First-principles data

At the PBEsol+U level, a cobalt arsenide sulfide(010) slab in No. 29 (11.0 Å thin film) shows a specific surface energy of 1.53 J/m2.
At the r2SCAN level, SrCa2Ir in No. 63 shows a unit cell dimension a of 4.263 Å, a cell parameter along the b axis of 12.54 Å and a unit-cell edge length c of 9.324 Å.